DFT results

* beta-trisilicon tetranitride, As on the N site, 6h Wyckoff site, 3 Si neighbours, mean distance 1.74 Å: DFT-r2SCAN Bader charge of the As atom in charge state +2 -0.49 e, Bader charge of the As atom in charge state 0 -1.82 e, Bader charge of the As atom in charge state -2 -1.80 e
* HfO2 (space group Pca21), interstitial As: DFT-r2SCAN (remark: the guest may have taken a host atom's site) Bader charge of the As atom in charge state -3 -1.24 e